First-principles data

Pd1 S4 Se1 Sn2 Te1 (P1)
functional: DFT (LDA)
remark: doubtful
electron effective mass: 0.79 m_e

Al1 In1 Ra1 Te4 (I222), +2.4% strain applied along the [100] axis
functional: r2SCAN+rVV10
strain energy: 3.308 meV per atom
uniaxial stress (tension positive): 1.180 GPa

In2 Sb2 Yb1 (P-3m1)
functional: MACE-MPA-0 (machine-learned potential)
atomic volume: 31.6 Å³/atom

SrCo2As2 (I4/mmm)
functional: SCAN
net magnetic moment μ: 0.25 μB/atom

H1 Rb1 S1 (Cmcm)
functional: RS-DDH
calculated minimum direct band gap: 5.666 eV

akimotoite (MgSiO3) (R-3), +4.5% shear strain between [11-20] and [0001]
functional: DFT-PBEsol
lowest zone-centre optic mode frequency (negative when imaginary): 270.7 cm^-1

Al1 N3 Sc2 (Immm)
functional: M05-2X
calculated minimum direct band gap: 5.941 eV

H2 K2 S1 Se1 (Pm)
functional: revPBE0
calculated minimum direct band gap: 4.973 eV

In1 Li6 Sn1 (P-6m2), same cell size and shape as Mg6InSn
functional: DFT-HSE06
DOS within ~0.2 eV of EF: 0.405 states/eV per atom

Br1 Cl1 Nb1 (P3m1)
functional: HSE06+D3(BJ)
remark: doubtful: the cells may be in different spin or electronic states, so their differences needn't come from the stated change
atomic volume: 19.8 Å³/atom

MgBe7S5Se3 (P3m1)
functional: r2SCAN+SOC
directional harmonic mean hole mass ⟨1/mh*⟩⁻¹: 0.558 m_e

Au1 In1 La1 Sr1 (F-43m)
functional: DFT-PBEsol
atomic volume: 28.3 Å³/atom

fluorite-type PtAl2 (Fm-3m), -1.2% strain applied along the [111] axis
functional: DFT-r2SCAN
remark: without LO-TO splitting
highest optical phonon frequency at Γ: 299 cm^-1

MoAs (P4/nmm)
functional: DFT-PBEsol
calculated band gap: 0.00 eV

Al7 Mg1 Sr2 (P-4m2), same cell size and shape as MgLa2Al7
functional: DFT-HSE06
remark: doubtful
DOS within ~0.2 eV of EF: 0.210 states/eV per atom

F2 La1 S2 Sb1 (Pmn21), (001)-plane biaxial strain: +2.25%
functional: DFT-r2SCAN
remark: doubtful: two programs disagree under PBEsol
smallest first-neighbour distance of lanthanum: 2.378 Å

Lu1 Na1 Te2 (R-3m)
functional: HSE12s
calculated band gap: 1.94 eV

AlIn3GeO8 (Cm), on the lattice of AlGa3GeO8
functional: DFT-r2SCAN
remark: without LO-TO splitting
highest optical phonon frequency at Γ: 909 cm^-1

B2 RuAl, -3.6% strain applied along the [001] axis
functional: TASK
product of resistivity and electron mean free path in the ab plane: 5.885 10⁻¹⁶ Ω m²
c-axis resistivity scaling figure of merit (ρ0λ): 5.003 10⁻¹⁶ Ω m²

MgHfCuZn (F-43m)
functional: DFT-PBEsol
bulk modulus K: 106 GPa

Ag1 Ga1 Sn1 Y1 (Pmmm)
functional: r2SCAN+rVV10
formation energy per atom: -0.47 eV atom⁻¹

Al2 Bi1 P1 (I-42d), +1.5% strain applied along the [001] axis
functional: HLE17
calculated minimum direct band gap: 1.346 eV

Mo1 P1 (P-6m2), +2.4% [11-20]/[0001] shear strain
functional: WC
DOS within ~0.2 eV of EF: 0.407 states/eV per atom
mean Fermi speed: 6.015 10⁵ m/s

Ag1 C2 Cu2 Li1 Y4 (I4/mmm)
functional: PET-OMAD-S (machine-learned potential)
formation energy per atom: -0.13 eV atom⁻¹